Calculated properties

According to PET-OMAD-S (machine-learned potential), the (100) facet of Ca-Pt-Pd-Ga compound CaPtPdGa₂ (P4/nmm, tetragonal) (4.1 Å thin film) has a γ_surf of 1.00 J/m^2. At the mBEEF level, the (10-10) surface of IrAl6Si2 (P-62m) (11.5 Å film) (remark: doubtful: it includes the strain energy of another functional's geometry) shows a γ_surf of 0.85 J/m^2. At the PBEsol level, the (0001) facet of Mn-Fe compound MnFe₄ (R-3m, rhombohedral) (8.0 Å thin film) shows a γ_surf of 3.20 J/m^2. At the SevenNet-0 (machine-learned potential) level, the (11-20) facet of InGa₄N₂As₃ (R3m, rhombohedral) (5.6 Å thin film) (remark: doubtful: the cell's symmetry or starting geometry may have kept it from a lower structure) shows a γ_surf of 0.20 J/m^2.